First-principles data

| formula | symmetry | case | theory | remark | result |
|---|---|---|---|---|---|
| Cu2Ba2S3 | C2/m, No. 12 | - | HSE | - | calculated band gap 1.76 eV |
| PtNa2Te2 | Cmc2_1, No. 36 | - | r2SCAN+rVV10 | - | volume 26.8 Å³/atom |
| Ga8SbP7 | F-43m | - | the study of doping limits (r2SCAN, against HSE06's band edges) | - | n-type doping limit below the conduction-band bottom -0.24 eV; p-type doping limit above the valence-band top -0.64 eV; lower doping limit -0.64 eV |
| MoB | I41/amd | (001) surface, sites: 1 | RPA, on RPBE's structures | - | adsorption energy of H in the RPA -0.16 eV |
| PuCdO4 | C2/m, No. 12 | - | r²SCAN | the magnetic order is undecided | magnetic moment 0.33 μB/atom |
| NbCs2SCl5 | I4mm, No. 107 | - | r2SCAN+rVV10 | - | density 3.52 g/cm³; energy above competing phases -18 meV/atom; cohesive energy 3.91 eV/atom |
| VRh15Ni8O32 | Cm, No. 8 | - | r2SCAN+U | - | volume 11.0 Å³/atom |
| RbCuO2 | Cmcm | - | derived from HSE06, and from the study of self-trapping (r2SCAN, with the carrier's self-interaction removed), with any spin-orbit correction | - | calculated band gap, with any spin-orbit shift, less the depth of the self-trapped electron's level 2.08 eV |
| V2SiO5 | P-1, No. 2 | - | r²SCAN | - | density 4.21 g/cm³; energy above competing phases 19 meV/atom; cohesive energy 6.30 eV/atom |
| Sn2CuAs3 | Cc, No. 9 | (110) slab | r2SCAN+rVV10 | - | surface energy 0.78 J/m2 |
| Al8Sb7N | F-43m, No. 216 | - | r2SCAN+rVV10 | - | formation energy -0.17 eV/atom |
| In20ScLa11O48 | F222, No. 22 | - | HSE | - | formation energy -2.31 eV/atom |
| GaIn3Sb4 | I-42m, No. 121 | - | r²SCAN | - | electronic permittivity by r2SCAN 16.14 |
| In2BeSe4 | I-4, No. 82 | (100) slab | r2SCAN+rVV10 | - | surface energy 0.62 J/m2 |
| Sc3As2Te | I4/mmm | - | r²SCAN | - | surface energy of the lowest termination of the easiest face 0.30 J/m²; work function of the lowest termination of the easiest face 3.36 eV |
| YbAu3 | Pmmn | - | GGA-PBEsol | - | formation energy -0.61 eV/atom |
| orthorhombic YFeO3 | Pnma | (120) surface | r2SCAN+U | - | surface energy 1.54 J/m2 |
| Ag3InI6 | C2 | neutral I vacancy | r2SCAN+rVV10 | - | change of the net moment by a vacancy 1 μB |
| ReGa24B7N32 | P1, No. 1 | - | r²SCAN | - | shear modulus 115 GPa; Young's modulus 289 GPa |
| Ta2BaO6 | P-31m, No. 162 | (0001) slab | band alignment (HSE06, as a correction to r2SCAN) | edges about 2.6 eV deeper on a face of like energy | barrier for electrons from cubic SiC by HSE06 4.92 eV; barrier for holes from cubic SiC by HSE06 -1.19 eV; limiting barrier from cubic SiC by HSE06 at the most stable face -1.19 eV |
| Mn8La18SiSb36 | C2, No. 5 | - | r²SCAN | - | bulk modulus 56 GPa |
| Ir2Ta2La | I4/mmm, No. 139 | (001) slab | r²SCAN | - | adsorption energy of F by r2SCAN -2.095 eV |
| OII-HfO2 | - | bands: hse06, direction: fastest, kelvin: 300, field: 100, length: 50 | ensemble Monte Carlo (on r2SCAN's valleys corrected by HSE06) | - | maximum drift velocity of electrons 1.49 10⁷ cm/s; field at which electrons reach 90% of their maximum velocity 650 kV/cm; field at the electrons' peak velocity 930 kV/cm; fall of the electrons' velocity between the field of its maximum and twice that field 29 %; drift velocity of electrons at 100 kV/cm 0.54 10⁷ cm/s; mean energy of electrons at 100 kV/cm 0.046 eV |
| SnTa8 | R-3, No. 148 | - | r²SCAN | - | magnetic moment 0.00 μB/atom |
| MnScSi | P-62m, No. 189 | (11-20) slab | r²SCAN | - | surface energy 1.71 J/m2 |
| Al9TiTb2 | P4/mmm, No. 123 | - | r²SCAN | - | spin polarisation of the current, negative for the minority spin 0.00 %; lowest plasma frequency of any direction 4.68 eV; highest plasma frequency of any direction 4.98 eV; resistivity times mean free path 18.0 10⁻¹⁶ Ω m²; resistivity times mean free path, along the best axis 16.7 10⁻¹⁶ Ω m²; resistivity times mean free path, along the worst axis 21.4 10⁻¹⁶ Ω m² |
| ScSb15O24 | Pm, No. 6 | - | r²SCAN | - | density 5.47 g/cm³; energy above competing phases 62 meV/atom; cohesive energy 4.26 eV/atom |
| Si6O11(C4H10N2)(OH)2 | C2/c | gap: HSE06, wavelength: 589, thickness: 500 | an independent-particle absorption spectrum (r2SCAN, shifted to HSE06's gap) | - | calculated height of the onset of absorption above the band gap 1.27 eV; refractive index at 589 nm 1.48; birefringence at 589 nm 0.011 |
| ZnSHBr | P6_3mc, No. 186 | - | r2SCAN+rVV10 | - | calculated band gap 3.50 eV |
| CoZr3 | P-3m1, No. 164 | (10-10) slab | r²SCAN | - | surface energy 1.51 J/m2 |
| Ge2ON2 | Cmc2_1, No. 36 | - | DD-r2SCANH with spin-orbit coupling | - | calculated band gap 5.56 eV |
| ZrGaGe | Cmcm | (021) surface | r²SCAN | - | surface energy 1.31 J/m2 |